Task: estimate the DFT-HSE06 result for the (10-11) surface of hexagonal aluminum diboride (AlB2) (space group P6/mmm, #191) (slab thickness = 10.2 Å) (remark: doubtful).
Answer: work function 4.3 eV

Q: What does optB88-vdW give for tetragonal Rh3Cu (100) (space group I4/mmm, #139) (slab thickness = 7.5 Å)?
A: The work function is 5.3 eV.

Q: What does r2SCAN+SOC give for orthorhombic Zr2PtSi2Ge (100) (space group Pmn21, #31) (slab thickness = 8.1 Å)?
A: The work function is 4.2 eV.

Task: estimate the DFT-r2SCAN result for a thin film exposing the (110) face of MgCo3Al2 (approximately 8 Å thick, with In on the outermost Al sites) (remark: doubtful).
Answer: work function 3.8 eV

Q: What does DFT-r2SCAN give for monoclinic RhCuSe4 (100) (space group P2/m, #10) (slab thickness = 14.4 Å)?
A: The work function is 6.0 eV.

Q: What does DFT-PBEsol give for orthorhombic Y2FeNiGe4 (010) (space group Amm2, #38) (slab thickness = 4.1 Å) (remark: doubtful: the cells may differ in a second way, such as a distortion that only some of them made, so their differences needn't come from the stated change)?
A: The work function is 3.8 eV.

Q: What does r2SCAN+SOC give for W-site Sb (Sb_W) (next to 4 S and 2 Se) in a sheet of WSSe (Sb doping level: 25%)?
A: The work function is 5.3 eV.

Q: What does DFT-r2SCAN give for cubic V3Zn2N (001) (space group P4132, #213) (slab thickness = 6.5 Å)?
A: The work function is 4.1 eV.

Task: estimate the DFT-HSE06 result for tetragonal Ni4CuAl5 (110) (space group P4/mmm, #123) (slab thickness = 8.2 Å).
Answer: work function 4.8 eV

Q: What does DFT (LDA) give for the (001) surface of NbW6Mo5 (space group Immm) (13.4 Å film)?
A: The work function is 4.6 eV.

Task: estimate the r2SCAN+SOC result for tetragonal Ir8Cu (100) (space group I4/mmm, #139) (slab thickness = 16.2 Å).
Answer: work function 4.9 eV

Q: What does DFT (LDA) give for the (11-20) surface of ScAu2AgGa2 (space group P-3m1) (4.4 Å film)?
A: The work function is 4.7 eV.